Calculated properties

Within DD-RSH-CAM, potassium on the lead site (K_Pb) in rock-salt PbSe is found to have a shortest K–Se bond length, q = -1 of 3.17 angstrom and a K off-site displacement, q = -1 of 0.00 angstrom.